Calculated properties

Q: What does MACE-MPA-0 (machine-learned potential) give for rhombohedral MnFe₃Co₃ (space group No. 160)?
A: The C44 is 46.39 GPa, the VRH Poisson's ratio is 0.313, the aggregate compressional wave velocity VP is 4.837 km s⁻¹, the transverse sound velocity vt of the polycrystalline aggregate is 2.522 km s⁻¹ and the Debye temperature ΘD from the average sound velocity is 376.1 K.

Task: estimate the r²SCAN+SOC result for a neutral Pt vacancy (V_Pt) (next to 6 Pt and 6 Rh) in monoclinic Rh₃Pt₅ (space group No. 5) (32-atom cell, Pt-rich) (remark: doubtful: it includes the strain energy of another functional's geometry).
Answer: defect formation energy 1.1 eV

Q: What does HSE06 give for BaSn5Te6 (space group C2/m) (remark: doubtful)?
A: The CBM effective mass is 0.14 m0.

Q: What does PBEsol give for the (001) surface of FeTeO3F (space group P21/c) (12.3 Å film) (remark: not the ground state)?
A: The magnetic moment is 0.8 μ_B/atom.

Task: estimate the rev-vdW-DF2 result for N-site F (F_N) in orthorhombic Hf₃Zr₆N (space group No. 36) (1 in 4) (remark: doubtful: it includes the strain energy of another functional's geometry).
Answer: substitution energy E_sub 0.5 eV

Task: estimate the LDA result for tetragonal NbCu₂(100) surface (space group No. 139) (8.1 Å film).
Answer: near-Fermi-level density of states (DOS, window half-width ≈ 0.2 eV) 0.787 states/eV per atom

Task: estimate the PET-MAD-S 1.6 (machine-learned potential) result for the (11-20) surface of mitrofanovite Pt3Te4 (space group R-3m) (8.0 Å film).
Answer: surface energy γ 0.9 J/m²

Task: estimate the rVV10 result for trigonal InGa₂AlSe₄ (space group No. 156).
Answer: calculated largest gap near EF 0.426 eV and calculated HOMO-LUMO energy gap ΔEHL 0.426 eV

Q: What does SOGGA give for cubic Ti₄Ru₈SnGe₃ (space group No. 221) (remark: doubtful: it includes the strain energy of another functional's geometry)?
A: The formation energy from the elements is -0.7 eV/atom.

Q: What does PBEsol give for cubic MgTiZn₂(110) surface (space group No. 225) (6.7 Å film)?
A: The near-Fermi-level density of states (DOS, window half-width ≈ 0.2 eV) is 0.711 states/eV per atom.

Task: estimate the HSE06 result for a neutral As vacancy (V_As) (site 3 of 3) in monoclinic Ga₇AlN₅As₃ (space group No. 8) (32-atom cell, from the pure elements) (remark: doubtful: it includes the strain energy of another functional's geometry).
Answer: defect formation energy -0.2 eV

Task: estimate the rev-vdW-DF2 result for a (001)-oriented slab of Ba₃Ag₂Sn₂ (about 8 Å thick (on the ordered crystal's own axes)).
Answer: calculated energy band gap 0.0 eV